DFT results

CdZn4Te4Se (Imm2), Al on Zn's site
functional: a hydrogen-like model (on r²SCAN+rVV10's band mass)
remark: a hydrogen-like estimate
depth ΔE of the deepest defect level from the closer of Ec and Ev: 0.02 eV
depth of the Al donor level below the CBM: 0.02 eV

Al5C3N (P6_3/mmc, #194), Ru_i defect
functional: r²SCAN, against HSE06's band edges
depth ΔE of the deepest defect level from the closer of Ec and Ev: 0.72 eV

AgGaTeS (Cc, #9), P_S defect
functional: r²SCAN+rVV10, against HSE06's band edges
depth ΔE of the deepest defect level from the closer of Ec and Ev: 0.50 eV
acceptor CTL w.r.t. VBM: 0.50 eV
classical capture barrier: 2.15 eV
acceptor-related photoluminescence band maximum ħω_max: 1.01 eV

Ta3N5 (Cmcm), interstitial Si
functional: r²SCAN, against HSE06's band edges
depth ΔE of the deepest defect level from the closer of Ec and Ev: 0.10 eV

RbScSe2 (R-3m, #166), As_Se defect
functional: r²SCAN+rVV10, against HSE06's band edges
depth ΔE of the deepest defect level from the closer of Ec and Ev: 0.74 eV
acceptor CTL w.r.t. VBM: 0.74 eV

Bi28Mo2O47 (P1), N on O's site
functional: r²SCAN, against HSE06's band edges
depth ΔE of the deepest defect level from the closer of Ec and Ev: 1.07 eV
acceptor CTL w.r.t. VBM: 1.07 eV
classical capture barrier: 0.60 eV
acceptor-related photoluminescence band maximum ħω_max: 0.98 eV

tungstenite (WS2) (P6_3/mmc, #194), Cl_S defect
functional: r²SCAN+rVV10, against HSE06's band edges
depth ΔE of the deepest defect level from the closer of Ec and Ev: 0.46 eV
depth of the Cl donor level below the CBM: 0.46 eV
acceptor CTL w.r.t. VBM: 1.52 eV

BiSbTe3 (R3m), interstitial H
functional: r²SCAN+rVV10, against HSE06's band edges
depth ΔE of the deepest defect level from the closer of Ec and Ev: 0.08 eV
defect donor level below the conduction band edge: 0.08 eV
acceptor CTL w.r.t. VBM: 0.56 eV
defect formation energy of interstitial hydrogen in the +1 charge state for EF at the top of the valence band: 1.25 eV

Mg2HgSe3 (Cc, #9), As_Se defect
functional: r²SCAN+rVV10, against HSE06's band edges
depth ΔE of the deepest defect level from the closer of Ec and Ev: 0.98 eV
acceptor CTL w.r.t. VBM: 0.98 eV
classical capture barrier: 0.42 eV
acceptor-related photoluminescence band maximum ħω_max: 0.82 eV

Cd2OSe (I-42d), interstitial Ag
functional: r²SCAN, against HSE06's band edges
depth ΔE of the deepest defect level from the closer of Ec and Ev: 0.15 eV

Ga7AlO12 (P-1), interstitial Ag
functional: r²SCAN, against HSE06's band edges
depth ΔE of the deepest defect level from the closer of Ec and Ev: 1.07 eV

Y3BiO6 (R-3, #148), Na_Y defect
functional: r²SCAN, against HSE06's band edges
depth ΔE of the deepest defect level from the closer of Ec and Ev: 1.02 eV

Al2SiTe (I-42d, #122), Sb_Te defect
functional: a hydrogen-like model (on r²SCAN's band mass)
remark: a hydrogen-like estimate
depth ΔE of the deepest defect level from the closer of Ec and Ev: 0.04 eV
EA − EV of the dopant: 0.04 eV

beta-MgMoO4 (C2/m, #12), Mg_O defect
functional: r²SCAN, against HSE06's band edges
depth ΔE of the deepest defect level from the closer of Ec and Ev: 2.44 eV

SrY2O4 (Pnma, #62), Ca_Y defect
functional: r²SCAN, against HSE06's band edges
depth ΔE of the deepest defect level from the closer of Ec and Ev: 0.97 eV
acceptor CTL w.r.t. VBM: 0.97 eV

In3Ga5O12 (Ia-3d, #230), C_i defect
functional: r²SCAN, against HSE06's band edges
depth ΔE of the deepest defect level from the closer of Ec and Ev: 0.82 eV

Be2SnGeAs4 (I-4, #82), Li_Be defect
functional: a hydrogen-like model (on r²SCAN's band mass)
remark: a hydrogen-like estimate
depth ΔE of the deepest defect level from the closer of Ec and Ev: 0.03 eV
EA − EV of the dopant: 0.03 eV

Rb6HgS4 (P6_3mc, #186), P_S defect
functional: r²SCAN+rVV10, against HSE06's band edges
depth ΔE of the deepest defect level from the closer of Ec and Ev: 1.02 eV
defect donor level below the conduction band edge: 1.53 eV
EA − EV of the dopant: 1.65 eV

8-MnP4, Pt_Mn defect
functional: r²SCAN, against HSE06's band edges
depth ΔE of the deepest defect level from the closer of Ec and Ev: 0.30 eV

Cu2HgSiTe3S (Cm), interstitial H
functional: r²SCAN+rVV10, against HSE06's band edges
depth ΔE of the deepest defect level from the closer of Ec and Ev: 0.30 eV
defect donor level below the conduction band edge: 0.30 eV
acceptor CTL w.r.t. VBM: 0.49 eV
defect formation energy of interstitial hydrogen in the +1 charge state for EF at the top of the valence band: 1.14 eV

6H-SiC (P6_3mc, #186), Mg_Si defect
functional: r²SCAN, against HSE06's band edges
depth ΔE of the deepest defect level from the closer of Ec and Ev: 1.40 eV

Cu2GeO3 (Cc, #9), B_Ge defect
functional: r²SCAN, against HSE06's band edges
depth ΔE of the deepest defect level from the closer of Ec and Ev: 0.63 eV

BeSiAsP (Cc, #9), Be_Si defect
functional: r²SCAN, against HSE06's band edges
depth ΔE of the deepest defect level from the closer of Ec and Ev: 0.36 eV

CdZn4Te5 (P3m1, #156), Li_Zn defect
functional: r²SCAN+rVV10, against HSE06's band edges
depth ΔE of the deepest defect level from the closer of Ec and Ev: 0.19 eV
defect donor level below the conduction band edge: 1.82 eV
EA − EV of the dopant: 0.19 eV